First-principles data

Within PBEsol, Mo2Pd5Ir (space group Amm2) (+3.38% shear strain between [100] and [001]) is found to have a lowest zone-center optical phonon frequency (negative if imaginary) of 80.38 cm-1.
IrPdO4 (space group Cmmm, #65) was studied in PBEsol, where its lowest zone-center optical phonon frequency (negative if imaginary) equals -127.9 cm-1.
VSi2 (space group Fddd, #70) (-1.5% biaxial (100) strain at constant perpendicular cell length) was studied in SevenNet-l3i5 (machine-learned potential), where its lowest zone-center optical phonon frequency (negative if imaginary) equals 158.4 cm-1.
Within PET-OMat-S (machine-learned potential), CaAg3Ga (space group I4mm) is found to have a lowest zone-center optical phonon frequency (negative if imaginary) of 65.91 cm-1.